1. the reaction HCHO* → HCO* + H* on Ru(0001) precovered with 1.3 dmpd per nm², 1.59 nm² cell, dmpd: 2,4-dimethylpentadienyl: optB88-vdW//rev-vdW-DF2 (remark: the same calculation in rev-vdW-DF2 missed its lab check on clean surfaces' barriers) reaction barrier measured from the adsorbed reactant 0.42 eV
2. splitting of surface-bound Ta(CH3O)5(NH2) into surface-bound Ta(CH3O)5 and NH2 on the nitrogen-terminated (10-11) face of the epsilon phase of TaN: rev-vdW-DF2 (remark: this method missed its lab check) reaction barrier measured from the adsorbed reactant 0.32 eV
3. the reaction AlCpCl2* → AlCl2* + (Cp)* on Al-terminated D023-ZrAl3(110): r²SCAN+rVV10//rev-vdW-DF2 (remark: the same calculation in rev-vdW-DF2 missed its lab check) reaction barrier measured from the adsorbed reactant 0.36 eV, TS energy vs. gas-phase reactant -1.95 eV
4. reaction Ir(C2H4)2(Cp)* → Ir(C2H4)2* + (Cp)* on Si-terminated IrSi(011) (axes b < a < c): r²SCAN+rVV10//rev-vdW-DF2 (remark: the same calculation in rev-vdW-DF2 missed its lab check; the barrier may be far too high, as the path may not begin at the reactant's lowest pose; DFT didn't follow the whole path) reaction barrier measured from the adsorbed reactant 1.09 eV, TS energy vs. gas-phase reactant -1.14 eV
5. Si2H6* splitting into 2 SiH3* on Si-terminated Mo3Si(110) precovered with 8.9 Si per nm², 1.35 nm² cell: RPBE//rev-vdW-DF2 (remark: the reactant is unbound in this method, so this means little) reaction barrier measured from the adsorbed reactant 0.85 eV
6. reaction Al(Me-amd)(CH3)* → Al(Me-amd)* + CH3* on Al-terminated NiAl(100), Me-amd: N,N'-dimethylacetamidinate: RPBE//rev-vdW-DF2 (remark: the barrier may be too low, as DFT didn't follow the whole path) reaction barrier measured from the adsorbed reactant 1.25 eV
7. CH3F* dissociation to CH3* + F* at the (100) surface of iridium: optB88-vdW//rev-vdW-DF2 (remark: the same calculation in rev-vdW-DF2 missed its lab check) reaction barrier measured from the adsorbed reactant 1.41 eV, TS energy vs. gas-phase reactant 1.12 eV
8. cyclo[C(CH3)CH2CH2CH2CH]* → cyclo[C(CH3)CH2CH2CHCH]* + H* step on ZrSi2(021) (Si termination, axes c < a < b): r²SCAN+rVV10//rev-vdW-DF2 (remark: the same calculation in rev-vdW-DF2 missed its lab check) reaction barrier measured from the adsorbed reactant 1.06 eV, TS energy vs. gas-phase reactant -0.17 eV
9. CHOH* → COH* + H* step on the (001) face of Al/Cu-terminated η2-CuAl, indexed with b < c < a: rev-vdW-DF2 (remark: this method missed its lab check) reaction barrier measured from the adsorbed reactant 1.57 eV
10. reaction MoH2(EtCp)2* → MoH(EtCp)2* + H* on Mo(110): RPBE//rev-vdW-DF2 (remark: an adsorbate's ring lies on the surface, and has nearly left its metal; it probably has a faster way to split) reaction barrier measured from the adsorbed reactant 0.21 eV
11. loss of the acac ligand from Rh(acac)* to give Rh* and acac* on Rh(100), acac: acetylacetonate: r²SCAN+rVV10//rev-vdW-DF2 (remark: the same calculation in rev-vdW-DF2 missed its lab check; the barrier may be too low, as DFT didn't follow the whole path) reaction barrier measured from the adsorbed reactant 0.87 eV
12. elementary step SiH2I* → SiHI* + H* at the Si/Ti-terminated (0001) surface of Ti5Si3: RPBE//rev-vdW-DF2 (remark: the program warned about an electronic state) reaction barrier measured from the adsorbed reactant 0.50 eV